crystal & symmetry & case & functional & calculated electronic band gap [eV] \\
\hline
Al$_4$As$_3$GaP$_2$ & I$\bar{4}$m2 & (100) surface plane, 7.9 Å film & GAM & 1.47 \\
Sn3SiGe & R3m & - & DFT-PBEsol & 0.00 \\
ordered TiIn$_{0.5}$Ga$_{0.5}$ & P4/mmm & - & DFT-HSE06 & 0.00 \\
Cu$_3$O$_5$Sr$_2$ & Cmmm & - & DFT-r2SCAN & 0.00 \\
HfN$_2$Ti$_2$ & Immm & (100) surface plane, 9.3 Å film & DFT-HSE06 & 0.00 \\
β-strontium carbodiimide & - & (11$\bar{2}$0) surface plane, 7.9 Å film & DFT-PBEsol & 2.63 \\
Fe3Co & P4/nmm & (100) surface, 5.6 Å film & DFT-HSE06 & 0.00 \\
La$_2$N$_2$Pt & I4/mmm & (001) surface plane, 12.6 Å film & vdW-DF-cx & 0.00 \\